Relaxed structures from a DFT study of Bi at the coincidence interface of Mo(110) with Al-terminated α-Al2O3(0001)

They can include metastable forms and reference structures, such as a clean host or a free molecule. Learned potentials proposed many of the starting structures, and made any amorphous part.

A periodic cell (Al32BiMo69O48), relaxed in r2SCAN with the first 27 atoms held:
150
Lattice="6.3667 5.1451 0 -5.4572 7.7176 0 0.1768 0.0924 24.0714" pbc="T T T"
O 5.239 6.445 20.442
O 1.099 3.025 20.467
O 3.167 4.872 20.519
O 0.704 5.77 20.513
O -1.648 6.896 20.548
O 0.429 8.667 20.546
O -2.083 9.647 20.523
O 0.149 11.355 20.457
O -1.373 4.248 20.568
O 2.981 7.551 20.59
O -4.165 8.044 20.561
O 2.474 10.257 20.609
Al -0.515 2.808 21.089
Al 4.003 3.462 21.083
Al -3.272 6.664 21.111
Al 1.34 7.282 21.09
Mo -1.256 5.036 23.339
Mo 3.264 7.663 23.337
Mo 2.335 2.534 23.378
Mo 1.412 5.126 23.393
Mo -4.881 7.73 23.399
Mo 2.358 10.253 23.37
Mo 4.191 5.142 23.454
Mo -2.11 7.685 23.47
Mo -0.348 10.283 23.501
Mo 0.545 7.733 23.584
Mo -0.367 2.527 23.663
Mo 1.306 1.15 1.513
Mo -2.377 3.75 1.496
Mo 3.083 3.733 1.484
Mo 0.389 3.766 1.538
Mo -3.251 6.309 1.475
Mo -0.542 6.294 1.524
Mo 2.197 6.319 1.499
Mo -1.457 8.903 1.539
Mo 1.313 8.889 1.536
Mo 0.393 11.456 1.492
Mo 4.893 6.284 1.566
Mo -0.531 2.45 3.749
Mo 2.199 2.45 3.748
Mo -1.45 5.018 3.736
Mo 1.289 5.021 3.743
Mo 4.016 5.019 3.742
Mo -2.357 7.591 3.749
Mo -0.535 10.173 3.746
Mo 2.196 10.169 3.746
Mo -5.072 7.593 3.751
Mo 0.376 7.594 3.755
Mo 3.101 7.601 3.756
Mo 1.275 1.149 5.967
Mo -2.359 3.736 5.977
Mo 0.376 3.733 5.968
Mo 3.107 3.735 5.976
Mo -3.256 6.305 5.97
Mo -0.527 6.319 5.965
Mo 2.204 6.302 5.976
Mo 4.911 6.299 5.966
Mo -1.45 8.884 5.981
Mo 1.279 8.88 5.98
Mo 0.378 11.437 5.968
Mo -0.544 2.439 8.177
Mo 2.204 2.446 8.2
Mo -1.436 5.02 8.182
Mo 1.279 5.043 8.182
Mo 4.014 4.998 8.184
Mo -5.106 7.576 8.181
Mo -2.345 7.599 8.184
Mo 0.382 7.601 8.167
Mo 3.099 7.593 8.19
Mo -0.53 10.157 8.222
Mo 2.184 10.159 8.22
Mo 1.206 1.087 10.342
Mo -2.321 3.724 10.382
Mo 2.992 3.666 10.428
Mo 0.443 3.759 10.359
Mo 2.198 6.283 10.377
Mo -3.143 6.374 10.409
Mo -0.494 6.352 10.39
Mo 4.866 6.37 10.45
Mo -1.425 8.878 10.445
Mo 1.388 8.783 10.486
Bi 0.329 11.39 10.829
Mo 2.142 1.978 12.384
Mo -0.456 2.606 12.367
Mo -1.344 5.06 12.373
Mo 2.53 10.34 12.478
Al 2.97 7.697 12.866
Al 1.703 4.677 13.139
Al -0.936 8.466 13.289
Al 6.116 5.228 13.361
O 0.025 4.362 13.916
O 2.31 6.231 13.878
O 4.429 7.636 13.949
O 0.471 1.627 14.03
O 2.469 3.287 14.039
O -2.328 5.586 14.049
O -0.235 7.014 14.018
O -2.641 8.394 13.994
O 1.903 8.798 13.967
O 1.651 11.605 13.951
O 4.582 5.01 14.091
O -0.396 9.966 14.071
Al 4.077 3.502 14.934
Al -3.236 6.841 14.966
Al 1.27 7.361 14.972
Al -0.562 2.913 15.077
Al -0.843 5.691 15.292
Al 3.775 6.214 15.274
Al 1.022 10.09 15.269
Al 1.945 1.821 15.354
O 0.755 5.955 16.143
O -4.095 7.959 16.137
O 0.894 3.072 16.206
O -1.37 4.111 16.154
O 3.189 4.691 16.154
O 5.301 6.646 16.201
O -1.834 6.951 16.216
O 2.746 7.528 16.171
O 0.487 8.533 16.195
O -1.967 9.855 16.212
O 2.566 10.502 16.177
O 0.03 11.401 16.204
Al 3.414 9.094 17.048
Al 1.619 4.602 17.063
Al 6.155 5.225 17.063
Al -1.114 8.459 17.095
Al -0.442 2.839 17.637
Al 4.1 3.478 17.559
Al -3.184 6.686 17.591
Al 1.363 7.352 17.576
O 0.416 1.424 18.345
O 4.763 5.027 18.329
O 2.481 3.383 18.359
O 0.216 4.398 18.352
O -2.34 5.303 18.399
O 2.221 5.963 18.363
O -0.254 7.219 18.384
O 4.295 7.897 18.381
O -2.522 8.233 18.375
O 2.044 8.88 18.383
O -0.518 9.782 18.372
O 1.576 11.723 18.382
Al 1.913 1.763 19.401
Al -0.792 5.646 19.416
Al 3.76 6.285 19.387
Al 1.002 10.111 19.416
Al 1.651 4.523 19.634
Al 6.166 5.148 19.641
Al -1.103 8.386 19.68
Al 3.473 9.051 19.679

A periodic cell (Al32BiMo69O48), relaxed in r2SCAN with the first 27 atoms held:
150
Lattice="6.3667 5.1451 0 -5.4572 7.7176 0 0.1768 0.0924 24.0714" pbc="T T T"
O 5.239 6.445 20.442
O 1.099 3.025 20.467
O 3.167 4.872 20.519
O 0.704 5.77 20.513
O -1.648 6.896 20.548
O 0.429 8.667 20.546
O -2.083 9.647 20.523
O 0.149 11.355 20.457
O -1.373 4.248 20.568
O 2.981 7.551 20.59
O -4.165 8.044 20.561
O 2.474 10.257 20.609
Al -0.515 2.808 21.089
Al 4.003 3.462 21.083
Al -3.272 6.664 21.111
Al 1.34 7.282 21.09
Mo -1.256 5.036 23.339
Mo 3.264 7.663 23.337
Mo 2.335 2.534 23.378
Mo 1.412 5.126 23.393
Mo -4.881 7.73 23.399
Mo 2.358 10.253 23.37
Mo 4.191 5.142 23.454
Mo -2.11 7.685 23.47
Mo -0.348 10.283 23.501
Mo 0.545 7.733 23.584
Mo -0.367 2.527 23.663
Mo 1.322 1.163 1.513
Mo 3.096 3.748 1.481
Mo -2.365 3.764 1.495
Mo 0.399 3.774 1.54
Mo -3.24 6.319 1.475
Mo -0.531 6.31 1.528
Mo 2.207 6.33 1.499
Mo -1.447 8.919 1.543
Mo 1.324 8.899 1.533
Mo 0.407 11.47 1.491
Mo 4.902 6.297 1.567
Mo -0.506 2.473 3.749
Mo -1.429 5.044 3.74
Mo 1.309 5.044 3.744
Mo 4.034 5.04 3.744
Mo -5.059 7.613 3.747
Mo 0.398 7.617 3.75
Mo -0.516 10.194 3.743
Mo 2.216 10.195 3.746
Mo 2.214 2.472 3.757
Mo -2.333 7.617 3.757
Mo 3.121 7.628 3.761
Mo 1.315 1.204 5.98
Mo -2.319 3.766 5.967
Mo 0.397 3.775 5.966
Mo 3.142 3.771 5.979
Mo -3.22 6.345 5.968
Mo -0.49 6.348 5.982
Mo 2.223 6.343 5.96
Mo 4.946 6.337 5.971
Mo -1.411 8.919 5.971
Mo 1.3 8.922 5.99
Mo 0.418 11.481 5.973
Mo 4.06 5.069 8.139
Mo -0.5 2.492 8.2
Mo 2.245 2.489 8.169
Mo -1.398 5.073 8.195
Mo 1.339 5.072 8.194
Mo -5.057 7.619 8.174
Mo -2.304 7.631 8.202
Mo 3.14 7.636 8.208
Mo 0.421 7.652 8.156
Mo -0.505 10.205 8.241
Mo 2.242 10.196 8.192
Mo 2.213 6.437 10.331
Mo 1.254 1.186 10.35
Mo -2.285 3.796 10.396
Mo 0.485 3.816 10.385
Mo -3.163 6.383 10.414
Mo -0.471 6.398 10.426
Mo -1.381 8.821 10.433
Mo 0.642 11.549 10.389
Mo 4.944 6.327 10.495
Mo 1.36 8.931 10.479
Bi 3.345 3.835 10.817
Mo -0.469 2.617 12.372
Mo -1.389 5.065 12.402
Mo 2.371 10.331 12.44
Mo 2.063 1.898 12.461
Al 2.962 7.679 12.841
Al 6.058 5.063 13.141
Al 1.568 4.67 13.26
Al -0.964 8.447 13.283
O 0.451 1.525 13.928
O 2.287 6.209 13.871
O 4.41 7.605 13.939
O 1.905 8.783 13.924
O 2.427 3.276 14.046
O -0.041 4.351 14.006
O 4.565 4.968 14.04
O -0.242 7.002 14.015
O -2.66 8.352 14.029
O 1.606 11.552 13.985
O -2.329 5.564 14.08
O -0.422 9.934 14.084
Al 4.058 3.486 14.926
Al -3.267 6.801 14.969
Al 1.259 7.358 14.966
Al -0.594 2.876 15.085
Al 3.773 6.182 15.235
Al -0.867 5.67 15.312
Al 1 10.095 15.273
Al 1.931 1.775 15.378
O 3.172 4.678 16.134
O 0.744 5.943 16.145
O 0.878 3.037 16.195
O -1.381 4.073 16.188
O 5.289 6.611 16.177
O -1.848 6.934 16.23
O 2.737 7.511 16.154
O -4.109 7.93 16.15
O 0.481 8.524 16.189
O -1.982 9.839 16.217
O 2.549 10.48 16.186
O 0.006 11.389 16.208
Al 1.612 4.588 17.06
Al 6.138 5.209 17.059
Al -1.121 8.444 17.096
Al 3.395 9.073 17.051
Al -0.457 2.838 17.639
Al 4.093 3.465 17.559
Al -3.192 6.677 17.596
Al 1.357 7.337 17.57
O 0.405 1.419 18.342
O 4.754 5.019 18.328
O 2.474 3.377 18.353
O 0.213 4.391 18.351
O -2.348 5.295 18.406
O 2.218 5.952 18.36
O -0.259 7.212 18.383
O 4.284 7.881 18.384
O -2.529 8.227 18.38
O 2.037 8.867 18.383
O -0.522 9.772 18.372
O 1.567 11.713 18.385
Al 1.908 1.759 19.401
Al -0.796 5.644 19.417
Al 3.758 6.282 19.387
Al 1 10.108 19.416
Al 1.65 4.522 19.633
Al 6.164 5.147 19.639
Al -1.104 8.385 19.68
Al 3.471 9.049 19.68

A periodic cell (Al32BiMo69O48), relaxed in r2SCAN with the first 27 atoms held:
150
Lattice="6.3667 5.1451 0 -5.4572 7.7176 0 0.1768 0.0924 24.0714" pbc="T T T"
O 5.239 6.445 20.442
O 1.099 3.025 20.467
O 3.167 4.872 20.519
O 0.704 5.77 20.513
O -1.648 6.896 20.548
O 0.429 8.667 20.546
O -2.083 9.647 20.523
O 0.149 11.355 20.457
O -1.373 4.248 20.568
O 2.981 7.551 20.59
O -4.165 8.044 20.561
O 2.474 10.257 20.609
Al -0.515 2.808 21.089
Al 4.003 3.462 21.083
Al -3.272 6.664 21.111
Al 1.34 7.282 21.09
Mo -1.256 5.036 23.339
Mo 3.264 7.663 23.337
Mo 2.335 2.534 23.378
Mo 1.412 5.126 23.393
Mo -4.881 7.73 23.399
Mo 2.358 10.253 23.37
Mo 4.191 5.142 23.454
Mo -2.11 7.685 23.47
Mo -0.348 10.283 23.501
Mo 0.545 7.733 23.584
Mo -0.367 2.527 23.663
Mo 1.314 1.15 1.514
Mo 3.09 3.735 1.479
Mo -2.37 3.753 1.491
Mo 0.396 3.766 1.539
Mo -3.244 6.309 1.471
Mo -0.535 6.298 1.525
Mo 2.202 6.322 1.497
Mo -1.453 8.905 1.54
Mo 1.32 8.891 1.534
Mo 0.399 11.459 1.486
Mo 4.9 6.288 1.563
Mo -0.521 2.454 3.741
Mo 2.206 2.452 3.749
Mo -1.441 5.023 3.736
Mo 1.301 5.021 3.738
Mo 4.028 5.019 3.74
Mo -5.054 7.594 3.742
Mo 0.387 7.594 3.748
Mo -0.524 10.174 3.741
Mo 2.203 10.174 3.735
Mo -2.338 7.594 3.751
Mo 3.114 7.603 3.753
Mo 1.295 1.16 5.958
Mo -2.332 3.739 5.959
Mo 0.4 3.737 5.968
Mo 3.132 3.737 5.97
Mo -3.238 6.32 5.972
Mo -0.502 6.32 5.959
Mo 2.211 6.308 5.966
Mo 4.938 6.295 5.959
Mo -1.429 8.891 5.965
Mo 1.306 8.888 5.975
Mo 0.397 11.441 5.974
Mo 0.418 7.612 8.146
Mo -0.52 2.441 8.171
Mo 2.236 2.45 8.191
Mo -1.407 5.025 8.17
Mo 1.326 5.016 8.167
Mo 4.033 5.012 8.162
Mo -5.089 7.589 8.19
Mo -2.322 7.607 8.183
Mo 3.149 7.569 8.181
Mo -0.506 10.164 8.215
Mo 2.228 10.161 8.191
Mo -0.454 6.242 10.346
Mo 1.161 1.065 10.381
Mo -2.305 3.735 10.364
Mo 0.463 3.763 10.353
Mo 3.072 3.797 10.442
Mo 2.247 6.285 10.363
Mo -3.204 6.355 10.378
Mo 1.479 8.917 10.431
Mo 0.425 11.447 10.383
Mo 4.902 6.274 10.472
Bi -1.332 8.89 10.819
Mo 1.952 2.015 12.433
Mo -0.531 2.594 12.358
Mo -1.391 5.044 12.362
Mo 2.384 10.352 12.413
Al 2.924 7.698 12.849
Al 6.034 5.082 13.115
Al 1.663 4.666 13.164
Al -1.018 8.469 13.619
O 2.291 6.227 13.879
O 4.386 7.648 13.945
O 1.879 8.806 13.945
O 0.43 1.595 13.953
O -0.005 4.392 13.952
O -2.322 5.608 14.044
O -0.224 7.015 14.047
O -2.719 8.38 14.035
O 1.603 11.577 13.954
O 2.445 3.282 14.088
O 4.577 5.009 14.069
O -0.422 10.002 14.094
Al 4.05 3.541 14.952
Al -3.287 6.806 14.97
Al 1.288 7.359 14.989
Al -0.578 2.911 15.06
Al 3.782 6.216 15.243
Al -0.855 5.675 15.296
Al 1.011 10.115 15.277
Al 1.919 1.812 15.383
O 0.876 3.069 16.205
O -1.382 4.101 16.163
O 3.182 4.708 16.157
O 0.747 5.962 16.16
O 5.295 6.647 16.186
O -1.846 6.954 16.215
O 2.74 7.531 16.17
O -4.114 7.947 16.151
O 0.471 8.545 16.181
O -1.979 9.847 16.221
O 2.555 10.499 16.177
O 0.012 11.404 16.217
Al 1.614 4.605 17.066
Al 6.138 5.23 17.061
Al -1.122 8.455 17.111
Al 3.406 9.091 17.054
Al -0.453 2.843 17.631
Al 4.098 3.476 17.571
Al -3.192 6.692 17.595
Al 1.36 7.345 17.583
O 0.408 1.427 18.343
O 4.757 5.029 18.332
O 2.475 3.384 18.356
O 0.212 4.399 18.352
O -2.346 5.305 18.398
O 2.218 5.962 18.369
O -0.26 7.221 18.384
O 4.288 7.896 18.382
O -2.528 8.233 18.382
O 2.037 8.878 18.38
O -0.521 9.779 18.377
O 1.569 11.72 18.386
Al 1.908 1.762 19.403
Al -0.795 5.645 19.418
Al 3.759 6.285 19.391
Al 1.002 10.112 19.419
Al 1.65 4.523 19.636
Al 6.165 5.148 19.641
Al -1.104 8.387 19.688
Al 3.471 9.051 19.681

A periodic cell (Al32BiMo69O48), relaxed in r2SCAN with the first 27 atoms held:
150
Lattice="6.3667 5.1451 0 -5.4572 7.7176 0 0.1768 0.0924 24.0714" pbc="T T T"
O 5.239 6.445 20.442
O 1.099 3.025 20.467
O 3.167 4.872 20.519
O 0.704 5.77 20.513
O -1.648 6.896 20.548
O 0.429 8.667 20.546
O -2.083 9.647 20.523
O 0.149 11.355 20.457
O -1.373 4.248 20.568
O 2.981 7.551 20.59
O -4.165 8.044 20.561
O 2.474 10.257 20.609
Al -0.515 2.808 21.089
Al 4.003 3.462 21.083
Al -3.272 6.664 21.111
Al 1.34 7.282 21.09
Mo -1.256 5.036 23.339
Mo 3.264 7.663 23.337
Mo 2.335 2.534 23.378
Mo 1.412 5.126 23.393
Mo -4.881 7.73 23.399
Mo 2.358 10.253 23.37
Mo 4.191 5.142 23.454
Mo -2.11 7.685 23.47
Mo -0.348 10.283 23.501
Mo 0.545 7.733 23.584
Mo -0.367 2.527 23.663
Mo 1.303 1.148 1.511
Mo 3.081 3.736 1.478
Mo -2.385 3.751 1.487
Mo 0.388 3.765 1.534
Mo -3.256 6.309 1.469
Mo -0.55 6.294 1.524
Mo 2.191 6.32 1.496
Mo -1.464 8.904 1.537
Mo 1.306 8.887 1.532
Mo 0.388 11.458 1.486
Mo 4.89 6.289 1.564
Mo -0.553 2.451 3.738
Mo 2.183 2.452 3.75
Mo -1.454 5.024 3.73
Mo 1.278 5.021 3.737
Mo 4.003 5.016 3.737
Mo -5.083 7.592 3.741
Mo -2.363 7.596 3.745
Mo 0.365 7.599 3.747
Mo -0.546 10.175 3.736
Mo 2.184 10.173 3.741
Mo 3.09 7.603 3.75
Mo 2.183 6.308 5.946
Mo 1.261 1.164 5.952
Mo -2.373 3.73 5.964
Mo 0.364 3.743 5.961
Mo 3.105 3.739 5.964
Mo -3.276 6.308 5.96
Mo -0.55 6.315 5.951
Mo 4.911 6.304 5.957
Mo -1.462 8.883 5.973
Mo 1.258 8.884 5.967
Mo 0.355 11.447 5.977
Mo 1.258 5.015 8.129
Mo -0.544 2.449 8.183
Mo 2.204 2.443 8.183
Mo -1.471 5.028 8.179
Mo 3.979 5.02 8.183
Mo -5.116 7.59 8.182
Mo -2.383 7.595 8.163
Mo 0.377 7.61 8.152
Mo 3.102 7.605 8.162
Mo -0.546 10.163 8.196
Mo 2.166 10.17 8.194
Mo 1.237 1.109 10.341
Mo 3.128 3.594 10.444
Mo -2.362 3.739 10.389
Mo 0.429 3.758 10.356
Mo -3.28 6.343 10.377
Mo -0.64 6.328 10.374
Mo -1.475 8.883 10.443
Mo 0.389 11.442 10.42
Mo 4.976 6.304 10.467
Mo 1.255 8.982 10.479
Bi 2.157 6.27 10.636
Mo -0.488 2.582 12.349
Mo 2.119 2.022 12.396
Mo -1.427 5.045 12.364
Mo 2.287 10.328 12.415
Al 3.007 7.834 13.004
Al 6.048 5.111 13.155
Al 1.679 4.638 13.315
Al -0.94 8.48 13.286
O 2.309 6.262 13.843
O 0.458 1.588 13.946
O 0.002 4.383 13.958
O -0.217 7.044 14.021
O 4.448 7.635 13.993
O -2.641 8.395 13.987
O 1.917 8.837 14.039
O 1.622 11.6 13.953
O 2.47 3.257 14.115
O 4.575 5 14.08
O -2.305 5.596 14.058
O -0.387 9.957 14.098
Al -3.245 6.838 14.935
Al 4.099 3.5 14.952
Al 1.26 7.362 15
Al -0.533 2.897 15.082
Al -0.852 5.687 15.285
Al 3.808 6.203 15.285
Al 1.027 10.096 15.3
Al 1.964 1.798 15.359
O 0.759 5.943 16.137
O -4.089 7.949 16.134
O 0.909 3.055 16.207
O -1.357 4.092 16.17
O 3.194 4.695 16.157
O 5.322 6.637 16.206
O -1.831 6.951 16.215
O 2.754 7.514 16.174
O 0.498 8.53 16.224
O -1.955 9.848 16.23
O 2.574 10.502 16.189
O 0.034 11.399 16.222
Al 1.625 4.598 17.069
Al 6.167 5.221 17.066
Al -1.114 8.449 17.102
Al 3.423 9.089 17.052
Al -0.443 2.838 17.636
Al 4.106 3.47 17.572
Al -3.18 6.68 17.578
Al 1.368 7.354 17.59
O 0.419 1.423 18.347
O 4.766 5.026 18.333
O 2.484 3.383 18.362
O 0.221 4.395 18.353
O -2.336 5.3 18.4
O 2.223 5.96 18.366
O -0.252 7.212 18.39
O 4.297 7.891 18.385
O -2.521 8.228 18.379
O 2.05 8.879 18.388
O -0.514 9.776 18.383
O 1.581 11.722 18.384
Al 1.914 1.76 19.401
Al -0.792 5.646 19.415
Al 3.762 6.284 19.388
Al 1.005 10.111 19.419
Al 1.651 4.522 19.636
Al 6.168 5.148 19.64
Al -1.103 8.385 19.682
Al 3.474 9.051 19.68

A periodic cell (Al32BiMo69O48), relaxed in r2SCAN with the first 27 atoms held:
150
Lattice="6.3667 5.1451 0 -5.4572 7.7176 0 0.1768 0.0924 24.0714" pbc="T T T"
O 5.239 6.445 20.442
O 1.099 3.025 20.467
O 3.167 4.872 20.519
O 0.704 5.77 20.513
O -1.648 6.896 20.548
O 0.429 8.667 20.546
O -2.083 9.647 20.523
O 0.149 11.355 20.457
O -1.373 4.248 20.568
O 2.981 7.551 20.59
O -4.165 8.044 20.561
O 2.474 10.257 20.609
Al -0.515 2.808 21.089
Al 4.003 3.462 21.083
Al -3.272 6.664 21.111
Al 1.34 7.282 21.09
Mo -1.256 5.036 23.339
Mo 3.264 7.663 23.337
Mo 2.335 2.534 23.378
Mo 1.412 5.126 23.393
Mo -4.881 7.73 23.399
Mo 2.358 10.253 23.37
Mo 4.191 5.142 23.454
Mo -2.11 7.685 23.47
Mo -0.348 10.283 23.501
Mo 0.545 7.733 23.584
Mo -0.367 2.527 23.663
Mo 1.304 1.149 1.515
Mo 3.081 3.735 1.48
Mo -2.38 3.751 1.495
Mo 0.386 3.762 1.541
Mo -3.256 6.307 1.472
Mo -0.543 6.295 1.526
Mo 2.192 6.32 1.498
Mo -1.463 8.902 1.54
Mo 1.309 8.887 1.534
Mo 0.39 11.455 1.49
Mo 4.89 6.285 1.565
Mo -0.541 2.451 3.746
Mo -1.461 5.022 3.739
Mo 1.284 5.018 3.746
Mo 4.007 5.017 3.739
Mo -2.354 7.594 3.749
Mo -0.543 10.174 3.742
Mo 2.189 10.173 3.748
Mo 2.186 2.448 3.753
Mo -5.078 7.591 3.751
Mo 0.371 7.594 3.75
Mo 3.094 7.6 3.757
Mo 1.26 1.16 5.959
Mo -2.355 3.731 5.968
Mo 0.366 3.739 5.971
Mo 3.113 3.732 5.984
Mo -3.275 6.301 5.982
Mo -0.536 6.308 5.963
Mo 2.192 6.303 5.96
Mo 4.902 6.301 5.982
Mo -1.465 8.878 5.972
Mo 1.27 8.879 5.981
Mo 0.363 11.442 5.971
Mo 0.365 7.587 8.126
Mo -0.559 2.441 8.187
Mo 2.2 2.447 8.187
Mo -1.45 5.029 8.204
Mo 1.293 5.014 8.189
Mo 3.993 5.011 8.164
Mo -5.129 7.586 8.209
Mo -2.372 7.599 8.159
Mo 3.092 7.588 8.215
Mo -0.533 10.166 8.224
Mo 2.201 10.163 8.179
Mo 1.172 1.122 10.355
Mo 0.446 3.727 10.365
Mo -2.326 3.751 10.412
Mo 2.23 6.148 10.369
Mo -0.52 6.338 10.393
Mo -3.221 6.352 10.442
Mo -1.625 8.846 10.444
Mo 0.372 11.529 10.357
Mo 3.105 3.692 10.479
Mo 4.884 6.276 10.502
Bi 1.139 8.796 10.722
Mo 2.106 1.949 12.425
Mo -0.466 2.593 12.375
Mo -1.321 5.063 12.39
Mo 2.58 10.398 12.517
Al 3.048 7.622 12.872
Al 1.704 4.665 13.142
Al 6.076 5.104 13.163
Al -0.993 8.46 13.342
O 1.929 8.748 13.849
O 0.03 4.369 13.938
O 2.33 6.204 13.893
O 0.462 1.572 13.976
O 2.462 3.271 14.048
O -2.323 5.627 14.047
O -0.225 7.018 14.011
O 4.448 7.623 13.976
O -2.661 8.384 14.042
O 1.629 11.586 13.992
O 4.598 4.992 14.077
O -0.396 9.948 14.083
Al 4.074 3.502 14.928
Al -3.259 6.837 14.993
Al 1.292 7.365 14.951
Al -0.544 2.899 15.077
Al -0.834 5.694 15.301
Al 3.801 6.197 15.268
Al 1.008 10.121 15.278
Al 1.943 1.804 15.369
O 0.765 5.963 16.145
O 0.9 3.063 16.205
O -1.363 4.108 16.15
O 3.194 4.687 16.153
O 5.313 6.642 16.207
O -1.83 6.948 16.225
O 2.757 7.532 16.155
O -4.092 7.953 16.169
O 0.501 8.539 16.173
O -1.965 9.852 16.218
O 2.567 10.491 16.169
O 0.024 11.401 16.215
Al 3.42 9.091 17.045
Al 1.624 4.603 17.062
Al 6.153 5.222 17.069
Al -1.104 8.459 17.095
Al -0.441 2.835 17.639
Al 4.099 3.475 17.56
Al -3.179 6.694 17.604
Al 1.371 7.349 17.565
O 0.218 4.398 18.349
O 4.763 5.025 18.333
O 0.416 1.423 18.352
O 2.481 3.383 18.359
O -2.338 5.303 18.398
O 2.225 5.963 18.36
O -0.248 7.222 18.378
O 4.296 7.896 18.38
O -2.516 8.236 18.382
O 2.047 8.878 18.378
O -0.513 9.78 18.37
O 1.578 11.718 18.386
Al 1.914 1.762 19.404
Al -0.791 5.647 19.416
Al 3.76 6.284 19.388
Al 1.004 10.11 19.416
Al 1.651 4.523 19.634
Al 6.166 5.148 19.643
Al -1.101 8.387 19.681
Al 3.473 9.05 19.678

A periodic cell (Al32BiMo69O48), relaxed in r2SCAN with the first 27 atoms held:
150
Lattice="6.3667 5.1451 0 -5.4572 7.7176 0 0.1768 0.0924 24.0714" pbc="T T T"
O 5.239 6.445 20.442
O 1.099 3.025 20.467
O 3.167 4.872 20.519
O 0.704 5.77 20.513
O -1.648 6.896 20.548
O 0.429 8.667 20.546
O -2.083 9.647 20.523
O 0.149 11.355 20.457
O -1.373 4.248 20.568
O 2.981 7.551 20.59
O -4.165 8.044 20.561
O 2.474 10.257 20.609
Al -0.515 2.808 21.089
Al 4.003 3.462 21.083
Al -3.272 6.664 21.111
Al 1.34 7.282 21.09
Mo -1.256 5.036 23.339
Mo 3.264 7.663 23.337
Mo 2.335 2.534 23.378
Mo 1.412 5.126 23.393
Mo -4.881 7.73 23.399
Mo 2.358 10.253 23.37
Mo 4.191 5.142 23.454
Mo -2.11 7.685 23.47
Mo -0.348 10.283 23.501
Mo 0.545 7.733 23.584
Mo -0.367 2.527 23.663
Mo 1.306 1.148 1.515
Mo -2.377 3.75 1.492
Mo 3.081 3.734 1.481
Mo 0.388 3.762 1.54
Mo -3.252 6.305 1.475
Mo -0.543 6.295 1.525
Mo 2.195 6.32 1.499
Mo -1.46 8.902 1.54
Mo 1.309 8.886 1.534
Mo 0.392 11.455 1.488
Mo 4.892 6.283 1.562
Mo -1.456 5.015 3.742
Mo 1.28 5.014 3.742
Mo 4.011 5.013 3.738
Mo -5.077 7.592 3.745
Mo -0.543 10.17 3.744
Mo 2.194 10.167 3.743
Mo 2.19 2.446 3.751
Mo -0.543 2.45 3.75
Mo -2.356 7.589 3.751
Mo 0.369 7.589 3.752
Mo 3.093 7.594 3.75
Mo 1.274 1.15 5.97
Mo -2.358 3.735 5.98
Mo 0.375 3.73 5.964
Mo 3.096 3.738 5.982
Mo -3.271 6.304 5.966
Mo -0.536 6.305 5.968
Mo 2.195 6.299 5.96
Mo 4.913 6.295 5.963
Mo -1.466 8.878 5.972
Mo 1.273 8.875 5.971
Mo 0.373 11.432 5.969
Mo 0.372 7.605 8.113
Mo -0.552 2.426 8.186
Mo 2.203 2.447 8.187
Mo -1.461 4.997 8.177
Mo 1.269 5.004 8.198
Mo 4.013 4.995 8.161
Mo -5.116 7.582 8.187
Mo -2.369 7.574 8.194
Mo 3.101 7.554 8.194
Mo -0.547 10.166 8.196
Mo 2.167 10.152 8.208
Mo 2.329 6.264 10.334
Mo 1.196 1.097 10.356
Mo -2.405 3.698 10.381
Mo 0.423 3.715 10.379
Mo -3.297 6.279 10.394
Mo 0.379 11.44 10.421
Mo 3.093 3.718 10.484
Mo 4.908 6.241 10.48
Mo 1.265 8.875 10.481
Mo -1.511 9.058 10.454
Bi -0.418 6.515 10.68
Mo 2.083 1.953 12.402
Mo -0.528 2.563 12.365
Mo -1.601 4.884 12.431
Mo 2.136 10.23 12.404
Al 2.95 7.637 12.841
Al 6.059 5.084 13.15
Al 1.674 4.642 13.195
Al -0.955 8.524 13.341
O 0.447 1.565 13.942
O 0.01 4.363 13.941
O 2.294 6.212 13.881
O 1.929 8.788 13.943
O -0.217 7.073 14.013
O 4.401 7.646 13.953
O -2.651 8.379 13.999
O 1.626 11.568 13.968
O 2.462 3.256 14.06
O 4.583 5.003 14.074
O -2.277 5.563 14.13
O -0.372 9.988 14.105
Al 4.072 3.518 14.942
Al -3.245 6.815 14.949
Al 1.274 7.372 14.977
Al -0.554 2.902 15.066
Al -0.831 5.692 15.287
Al 3.787 6.206 15.262
Al 1.014 10.123 15.326
Al 1.948 1.797 15.357
O 3.186 4.695 16.15
O 0.759 5.961 16.145
O -4.095 7.944 16.134
O 0.902 3.055 16.195
O -1.352 4.089 16.179
O 5.307 6.641 16.187
O -1.83 6.954 16.222
O 2.751 7.528 16.164
O 0.499 8.544 16.205
O -1.963 9.851 16.214
O 2.566 10.496 16.197
O 0.02 11.411 16.228
Al 1.619 4.6 17.059
Al 6.157 5.233 17.061
Al -1.115 8.454 17.097
Al 3.422 9.087 17.052
Al -0.449 2.846 17.623
Al 4.102 3.478 17.569
Al -3.181 6.686 17.586
Al 1.367 7.351 17.578
O 0.413 1.429 18.34
O 4.762 5.031 18.332
O 2.481 3.383 18.358
O 0.221 4.398 18.35
O -2.338 5.303 18.402
O 2.223 5.962 18.363
O -0.252 7.219 18.386
O 4.295 7.892 18.384
O -2.522 8.234 18.379
O 2.047 8.878 18.387
O -0.517 9.78 18.376
O 1.578 11.724 18.386
Al 1.912 1.763 19.398
Al -0.792 5.647 19.414
Al 3.761 6.286 19.386
Al 1.005 10.112 19.416
Al 1.651 4.523 19.633
Al 6.167 5.149 19.639
Al -1.103 8.386 19.68
Al 3.473 9.051 19.679
